Simulation summary

compound & space group & system & functional & remark & CBM depth below vacuum [eV] \\
\hline
ScBi3S6 & P21/m & (010) surface, 7.7 Å film & BLYP & - & 3.93 \\
monoclinic Sr5N2S2 & C2/m & (010) face, thickness t = 9.7 Å & r2SCAN+D3(BJ)+SOC & - & 2.05 \\
InAl2As3 & Cmc21 & (110) surface, 12.3 Å film & HSE06 & - & 3.59 \\
tetragonal ordered Mg0.5Zn0.5S & I-42d & (110) face, thickness t = 5.9 Å & HISS & - & 2.73 \\
monoclinic Sr4O3F2 & C2/m & (001) face, thickness t = 15.3 Å & PBEsol & - & 1.30 \\
InGa2Te3 & Cm & sheet, 2 layers & HLE16 & doubtful & 4.68 \\
monoclinic GaInAg2Se2Te2 & C2 & (100) face, thickness t = 6.2 Å & r2SCAN & doubtful: the cells may differ in a second way, such as a distortion that only some of them made, so their differences needn't come from the stated change & 4.50 \\
monoclinic Ge9C & Cm & (010) face, thickness t = 7.7 Å & PBEsol & - & 4.52 \\
orthorhombic YSO & Cmce & (110) face, thickness t = 5.1 Å & PBEsol & - & 2.57 \\
monoclinic barium indate (Ba2In2O5) & C2/m & (001) face, thickness t = 17.8 Å & r2SCAN & - & 3.39 \\
monoclinic Al2InP3 & Cc & (010) face, thickness t = 11.9 Å & HISS & - & 3.96 \\
trirutile nickel antimonate & - & (100) face, thickness t = 9.3 Å & r2SCAN & - & 6.34 \\
ZrHf4S8Te2 & - & neutral antisite Zr on the Hf sublattice (Zr_Hf) (5-fold site) in a sheet, 30-atom supercell & r2SCAN & - & 5.00 \\
trigonal MnYCsBr6 & P312 & (11-20) face, thickness t = 3.5 Å & r2SCAN+rVV10 & - & 2.88 \\
tetragonal Zr2N2O & I4/mmm & (101) face, thickness t = 3.8 Å & LDA & - & 2.67 \\
rhombohedral perovskite NiLaO3 & - & (11-20) face, thickness t = 5.4 Å & HSE06 & - & 5.58 \\
GaSF & - & Ge atom occupying a Ga lattice site (Ge_Ga) in a sheet, substitution level 1/12 & HSE06 & - & 5.54 \\
orthorhombic InZnNO & Pmc2_1 & (010) face, thickness t = 17.4 Å & PBEsol & - & 5.34 \\
monoclinic V2MgCl6 & C2/m & two-dimensional crystal, layer count 2 & HSE12 & not the ground state & 2.01 \\
tetragonal SnAg2CaS4 & I-42m & (100) face, thickness t = 15.3 Å & HSE06 & - & 4.08 \\
Cs2Y2S3Te & P3m1 & (11-20) surface, 6.2 Å film & HSE06 & - & 1.72 \\
tetragonal ZnCu2I4 & I-42m & (101) face, thickness t = 5.3 Å & PBEsol & - & 2.84 \\
orthorhombic Ba3GeO & Pnma & (100) face, thickness t = 3.8 Å & r2SCAN & - & 1.99 \\
monoclinic Zn4HgS3Te2 & Cm & (010) face, thickness t = 8.1 Å & HISS & - & 3.44 \\